r2SCAN+rVV10 predicts that the band of the bend of OH bonded to Si (the lower in wavenumber of 2 such; one mode per cell) at the reacting site after the step Zn-O-H* + Hf(NMe2)4 → Zn-O-Hf(NMe2)3* + HNMe2 (earlier: ZnMe2 binds at O-H and loses Me as CH4, then H2O replaces the grafted group's Me with OH, releasing CH4) on α-cristobalite SiO2(101) with 4.9 single silanols per nm² (1.6 nm² cell) (remark: not checked against measurements; the product may have lower forms) has an out-of-plane IR intensity per cell of 8.9 km/mol.